Calculated properties

r2SCAN+rVV10//rev-vdW-DF2 run on Ni(acac)2 adsorbed on Al/Ni-terminated NiAl(110) precovered with 21.9 Ni per nm², 1.64 nm² cell, acac: acetylacetonate (remark: the same calculation in rev-vdW-DF2 missed its lab check on clean surfaces; may include the slab's own magnetism; the program warned about an electronic state; it binds differently on the clean surface) finished: change in adsorbate binding energy from the clean surface (positive = weakened, negative = strengthened) = -1.06 eV
r2SCAN with HSE06 band edges run on HfSiO4 (space group I41/amd), Ru on Hf's site, in the growth that favours it most, with chemical potentials relative to the elements of -1.39 eV for Ru and -9.45 eV for Hf (remark: an unsure finite-size correction; not checked against measurements) finished: formation energy at the VBM for charge state -4 = 22.95 eV
HSE06 run on a Ge vacancy near the interface of pseudomorphic Si0.75Ge0.25 on Si(001), 7.6 Å into the Si0.75Ge0.25 from interface 1, at a site bonded to 2 Ge + 2 Si (remark: one site in one model; one charge is only metastable; this method missed its lab check) finished: +2/+1 CTL relative to the Si0.75Ge0.25 VBM = -0.18 eV, (+2/+1) charge transition level below the CBM of Si0.75Ge0.25 = 1.10 eV, thermodynamic transition level ε(+2/+1) relative to the Si valence band maximum = 0.08 eV, thermodynamic transition level (+2/+1), energy below the conduction band minimum of Si = 1.05 eV, +1/0 CTL relative to the Si0.75Ge0.25 VBM = -0.11 eV, (+1/0) charge transition level below the CBM of Si0.75Ge0.25 = 1.02 eV
CCSD(T)//ωB97X-D3(BJ) run on the gas-phase dissociative ionization e⁻ + GaH2(OSiMe3) → GaH(OSiMe3) + H⁺ + 2 e⁻ (remark: not checked against measurements) finished: 0 K thermochemical threshold energy = 16.97 eV
DD-PBE0 on HSE06 geometries run on 3C-SiC (space group F-43m), vacancy of C, 3C polytype, charge +1, spin 1/2, about Cs symmetry, nucleus: Si with 3 C at 1.86 to 1.90 Å, 3.04 Å from the atom with the most spin (remark: the isotropic part lacks core polarization) finished: isotropic HFCC of ²⁹Si = -105 MHz, ²⁹Si anisotropic hyperfine parameter b (with A∥ = a + 2b) = -15.3 MHz
transition-state theory on RPBE//r2SCAN+rVV10 run on bare GaN(0001)-2×2 surface with Ga adatoms, reaction C3H8(g) → CH(CH3)2* + H* (dissociative adsorption; CH(CH3)2 goes to the Ga rest atom and H to the Ga adatom) at an adatom and the nearest rest atom (bare Ga and bare Ga), 1.05 nm² simulation cell (remark: r2SCAN+rVV10 missed its lab check on barriers) finished: common logarithm of the barrier-crossing frequency per free site, in s⁻¹, from the gas at 1 Torr and 700 °C = -9.2, common logarithm of the barrier-crossing frequency per free site, in s⁻¹, from the gas at 1 Torr and 900 °C = -7.2, common logarithm of the barrier-crossing frequency per free site, in s⁻¹, from the gas at 1 Torr and 1100 °C = -5.7
DD-PBE0 run on F on O's site in amorphous In-Ga-Zn oxide (In:Ga:Zn = 1:2:1), at an O site originally bonded to Zn at 1.87 Å, Zn at 1.91 Å, In at 1.99 Å, Fermi level at the conduction band minimum, against ½F2 and ½O2 (remark: a learned potential made the glass; not checked against measurements; one site in one model) finished: E_form, charge state +1 = -0.10 eV
r2SCAN+rVV10//PBE0-D3(BJ) run on the gas-phase reaction Sc2Cp4Cl2 → 2 ScCp2Cl (remark: not checked against measurements) finished: enthalpy change of dissociation at 298 K = 158.9 kJ/mol
transition-state theory on r2SCAN+rVV10 run on borophosphosilicate glass with three B and two P to 14 Si (modelled as Si28B6P4O75), one H2O molecule, at one cell's bottleneck, in a ring of 5 Si, 1 B, 1 P and 7 O atoms, centred 2.12 Å from the nearest atom of the undisturbed glass, closest contact H to O 1.91 Å (remark: not checked against measurements; the glass is a bond-switching model; a lower path may be missing; uncertain by an order of magnitude or more; a real film may be far more permeable) finished: cell-specific log10 permeability (mol/(m s Pa), dilute gas, T = 200 °C) = -16.3, cell-specific log10 permeability (mol/(m s Pa), dilute gas, T = 400 °C) = -16.0, cell-specific log10 permeability (mol/(m s Pa), dilute gas, T = 900 °C) = -15.6
ωB97M-V//ωB97X-D3(BJ) run on gas-phase electron-impact dissociative ionization SnF(NH2)3 + e⁻ → F⁺ + Sn(NH2)3 + 2e⁻ (remark: not checked against measurements) finished: 0 K thermochemical threshold energy = 22.46 eV
r2SCAN+rVV10 run on bare Ru(0001), C atom (in C6H5CoO; bonded to O and Co, and to 3 Ru of the surface) of reacted CoCp(CO)2 (split into C6H5CoO (on Ru) and CO (on Ru)), coverage 0.99 per nm² (remark: other products may be lower) finished: r(C-O) = 1.24 Å, r(C-Co) = 1.79 Å, minimum adsorbate–substrate bond length d(C–Ru) = 2.14 Å, longest C–Ru(surf) bond length = 2.29 Å, height above the topmost non-hydrogen atom of the adsorbate-free surface = 1.6 Å
r²SCAN run on SiTi (space group Pnma), free-standing (010) slab, 0.54 nm thick,, 3 ML, T = 300 K, I ∥ [001], atomic-sphere projection finished: relative contribution of atomic layer 1 from the top (titanium and silicon) to the ballistic conductance = 39.5 %, relative contribution of atomic layer 2 from the top (titanium and silicon) to the ballistic conductance = 21.0 %
DLPNO-CCSD(T)/CBS//B3LYP-D4 plus ωB97M-V/SMD solvation with no outer waters run on aqueous-phase conversion of [Co(H2O)6]³⁺ to [CoCl(H2O)5]²⁺ by coordination of Cl⁻ and loss of H2O (remark: the same calculation in ωB97M-V/SMD missed its lab check; the method's mean absolute error on like measurements is 9.5 log units; a large T1 diagnostic) finished: log K for binding at 25 °C = 19.2
a mean-field microkinetic model on rev-vdW-DF2 (worse than guessing on published processes) run on RuCl4/Si2H6 thermal ALD process for RuSi on Ru/Si-terminated RuSi(110) (CsCl structure), doses: 10 Pa for 2 s then 100 Pa for 10 s, with 5 s purges (remark: this model missed its lab check; growth from the precursor alone may be false; some by-products' volatility is assumed; whether it grows is reversed if a metal atom can join or leave the film with one halogen; self-limited growth, off the film's composition) finished: net GPC (Ru, 100 °C) = 3.4 atoms/nm², net GPC (Si, 100 °C) = 5.2 atoms/nm², net GPC (Ru, 200 °C) = 7.7 atoms/nm², net GPC (Si, 200 °C) = 12 atoms/nm²
ωB97M-V//r2SCAN+rVV10 run on Ta(NtBu)(NEt2)3 adsorbed on bare Si(100), with buckled dimers (p(2×2)), coverage 0.42 per nm², reacted: split into TaC12H29N3 (on Si) and C4H10N (on Si), 1 Ta-N bond opened (remark: the same calculation in r2SCAN+rVV10 missed its lab check; other products may be lower) finished: reaction energy for chemisorption from the gas, with reaction at the surface (negative = exothermic) = -4.11 eV
DD-PBE0 on HSE06 geometries run on alpha-Al2O3 (space group R-3c), C on Al's site next to a vacancy of Al, charge +1, spin 3/2, about C1 symmetry, nucleus: Al with 6 O at 1.89 to 1.95 Å, part of the defect, 3.71 Å from the atom with the most spin (remark: a state with opposed spins is lower; the ground state is unsure) finished: e²qQ/h of ²⁷Al = 3.74 MHz, spin-up minus spin-down electron count in the atom's Voronoi cell = 0.000 electrons